{"formula": "cubic Al7Cr", "sg": "Fm-3m", "case": "neutral V_Al (next to 10 Al and 2 Cr), 32 atoms per supercell", "xc": "HSE", "remark": "doubtful", "total spin magnetic moment of the cell [μB]": 15.06}
{"formula": "tetragonal Ca3Cu4Sc", "sg": "P4/mmm", "xc": "WC", "N(E) within ~0.4 eV of EF [states/eV per atom]": 0.722}
{"formula": "TaMo3Se8", "sg": "Pmm2", "case": "P substituting for Se (site 3 of 4), 1 in 16", "xc": "r²SCAN", "remark": "doubtful: it includes the strain energy of another functional's geometry", "energy of substitution [eV]": 1.32}
{"formula": "orthorhombic N3WY(010) slab", "sg": "Ama2", "case": "slab thickness = 7.2 Å", "xc": "r²SCAN", "theoretical bandgap [eV]": 2.05}